DFT results

amorphous SiO₂ with 4.1 OH/nm², reaction O-H* + WCl5 → O-WCl4* + HCl at a full inhibitor layer of (dimethylamino)trimethylsilane (bound by SiMe3(NMe2) + H* → SiC3H9* + C2H7N; 2.8 per nm²), less one molecule per cell,, 1.45 nm² cell, gas at 10 Pa by transition-state theory on rev-vdW-DF2//r²SCAN+rVV10 (remark: not checked against measurements; from a constrained structure, not a true saddle; one patch of a glass that a learned potential made; the slab has a lower form; with estimated vibrations) -> log10(r_net / s⁻¹) per site at 250 °C, competing reactions neglected -1.6, log10(r_net / s⁻¹) per site at 400 °C, competing reactions neglected -1.3, log10(r_net / s⁻¹) per site at 550 °C, competing reactions neglected -1.1